| compound | space group | case | theory | remark | result |
|---|---|---|---|---|---|
| tetragonal O<sub>2</sub>Zr | - | Si<sub>i</sub> migration, +4 charge state | r²SCAN | The lowest form's or the saddle's largest moves, in the smaller cell and then in HSE06, add up to over 0.8 Å, so HSE06's value is less sure | energy barrier for three-dimensional migration 2.45 eV |
| alpha-CaF<sub>2</sub> | - | Y<sub>Ca</sub>-Y<sub>Ca</sub> associate | r²SCAN | the host may rearrange around Y_Ca–Y_Ca(0); the host may rearrange around Y_Ca–Y_Ca(-1) | ε(-1/0) − E<sub>v</sub> 7.49 eV |
| Mn3Si | Fm-3m | (110) surface, ending in Mn3Si over Mn3Si | r²SCAN | - | surface formation energy 1.78 J m-2 |
| Sc6Al2O | Fm-3m | (111) surface, ending in half a plane of O over Sc3Al | r²SCAN | - | surface formation energy 1.23 J m-2 |
| BaS<sub>3</sub>Te | Pnma | - | r2SCAN+rVV10 | - | E<sub>f</sub> -1.09 eV per atom |
| orthorhombic AgInS<sub>2</sub> | - | neutral point defect Va<sub>S</sub>, site 4a at 0.07 0.62 0.36, S-rich | r²SCAN | - | ΔE<sub>f</sub> 2.11 eV |
| AlB2-type B<sub>2</sub>Yb | - | (10-10) surface plane, terminated by a half-occupied layer of Yb over B | r²SCAN | - | surface formation energy 2.21 J m-2 |
| CuGa<sub>4</sub>NiSc<sub>2</sub> | Amm2 | (100) surface plane, terminated by Ga over Ga and ScNi | r²SCAN | - | work function Φ 4.30 eV |
| α-quartz SiO2 | P3221 | interstitial Cu | HSE06 | the host may rearrange around Cu_i(-1) | total magnetisation (charge state -1) 0 Bohr magnetons |
| α-ZnP2O6 | C2/c | Li on Zn's site | r2SCAN with HSE06 band edges | further charges may be stable | luminescence band width at 300 K for capture of an electron by the defect with charge 0 0.94 eV |
| hexagonal GaO<sub>3</sub>Y | P6<sub>3</sub>cm | (11-20) surface plane, terminated by O over Ga<sub>3</sub>O<sub>5</sub>, from the bulk band edges | HSE06 | - | CBM depth below vacuum 2.39 eV |
| cubic CdTe | - | P<sub>Te</sub>-Ag<sub>Cd</sub> associate | HSE06 | the host may rearrange around Ag_Cd–P_Te(0) | ε(0/+2) − E<sub>v</sub> 0.19 eV; E<sub>c</sub> − ε(0/+2) 1.32 eV; ε(-1/0) − E<sub>v</sub> 0.54 eV; E<sub>c</sub> − ε(-1/0) 0.97 eV |
| CaY2ZrO6 | R3 | Y on Zr's site | r2SCAN with HSE06 band edges | further charges may be stable | luminescence band width at 300 K for capture of an electron by the defect with charge 0 0.67 eV |
| YSi3N5 | P212121 | N vacancy, site 4a at 0.18 0.7 0.7 | r2SCAN with HSE06 band edges | further charges may be stable | ZPL of the conduction-band-to-defect transition (initial charge state +3) 3.47 eV; reorganization energy for electron capture by the q = +3 defect 1.95 eV; average phonon energy for electron capture in charge state +3 52 meV; lower-bound Huang-Rhys factor for capture of an electron by the defect with charge +3 37.3; classical NMP barrier (e⁻ capture, initial charge state +3) 0.30 eV; photoluminescence peak energy for radiative recombination of a conduction-band electron with the defect in charge state +3 1.52 eV |
| corundum (Al<sub>2</sub>O<sub>3</sub>) | - | point defect Ru<sub>i</sub> | HSE06 | further charges may be stable | ε(0/+1) − E<sub>v</sub> 6.29 eV; E<sub>c</sub> − ε(0/+1) 1.81 eV; ε(-2/0) − E<sub>v</sub> 6.56 eV; E<sub>c</sub> − ε(-2/0) 1.54 eV; ε(-4/-2) − E<sub>v</sub> 8.02 eV; E<sub>c</sub> − ε(-4/-2) 0.07 eV |
| K3P6N11 | P4132 | Si on N's site, site 12d at 0.12 0.2 0.45, in equilibrium with the phases into which the crystal would decompose | r2SCAN with HSE06 band edges | - | E<sub>form</sub> at the VBM (q = +3) 3.51 eV; E<sub>form</sub> at the VBM (q = +2) 3.47 eV; E<sub>form</sub> at the VBM (q = +1) 3.74 eV; E<sub>form</sub> at the VBM (q = 0) 4.82 eV; E<sub>form</sub> at the VBM (q = -1) 7.62 eV |